DFT results

Bi2RuO6 in C2/m by r2SCAN → band gap pressure coefficient -1.6 meV/GPa, calculated bandgap volume deformation potential αV 0.18 eV, calculated derivative of the smallest direct gap with respect to ln V 0.07 eV, slope of ln(magnetic moment) vs. ln(volume) 1.20, K 107 GPa
GaZn6Au6 in P6/mmm, No. 191 by r2SCAN → reflectance at 450 nm 74 %, reflectance at 550 nm 75 %, reflectance at 633 nm 77 %, reflectance at 650 nm 78 %
Ir2CoY2 in Immm, No. 71 by r2SCAN (remark: metallic, and in good metals electrons carry most of the heat) → B/G ratio 3.25, longitudinal speed of sound 4.27 km/s, shear-wave speed cs 2.00 km/s, mean sound speed 2.25 km/s, Debye temperature (ΘD) 248 K, minimum lattice thermal conductivity κ_min 0.63 W/mK
Mn3Rb2O4 in C2/c, No. 15 by r²SCAN+U → shear elastic modulus 25.0 GPa, Young's modulus 64.5 GPa, Poisson's ratio ν 0.29, density 4.47 g/cm³, K 51.1 GPa, A^U 0.31
UTlCs2Cl6 in Pmmn, No. 59 by r²SCAN+U → formation enthalpy -2.06 eV/atom
CdPd2Gd in P63/mmc, No. 194 by r2SCAN → 4d orbital population per Cd atom (occupied states) 9.9, normalized first moment of the occupied Cd 4d projected density of states about EF -9.05 eV
Au2Cu5Si in I4/mmm, No. 139 by r2SCAN → DOS at EF 0.28 per eV per atom
Sr2SeF2 in I4/mmm, No. 139 by r2SCAN → elastic constant C11 119 GPa, elastic constant C12 18.6 GPa, elastic constant C13 30.2 GPa, elastic constant C33 102 GPa, elastic constant C44 16.1 GPa, elastic constant C66 21.9 GPa
SrIn2(P2O7)2 in C2/c by r2SCAN → shear elastic modulus 41.6 GPa, Young's modulus 107 GPa, Poisson's ratio ν 0.29, density 4.02 g/cm³, K 82.7 GPa, A^U 0.56
ZrTiCuZn in Pma2 by r2SCAN → net spin moment 0.27 Bohr magnetons per atom
Cs3GdO3 in C2/m by r²SCAN+rVV10 → average net Bader charge per Cs atom 0.78 e, average net Bader charge per Gd atom 1.91 e, average net Bader charge per O atom -1.42 e
V2SnPbO8 in C2/m, No. 12 by r²SCAN shifted to the HSE06 gap → threshold energy for direct absorption of 1 per micrometer 4.30 eV, calculated energy difference ΔE (absorption onset minus band gap) 0.08 eV, threshold energy for direct absorption of 10 per micrometer 4.59 eV, direct-transition absorption coefficient α(589 nm) 0.00 per μm, ideal solar cell efficiency for a 0.5 μm thick absorber with direct absorption only 0.0 %